Si(100)(2×1) with two H atoms per dimer (one on each Si), etch step (*Si)SiBr3 → *SiBr + SiBr2(g) (SiBr2 leaving; once the site has reacted with 2 HBr), 1.18 nm² cell by r2SCAN+rVV10 (remark: may include the relief of strain in an etched pit) -> post-reaction outward dipole of the simulation cell minus that of the pre-reaction surface (any gas-phase product excluded) 0.09 e Å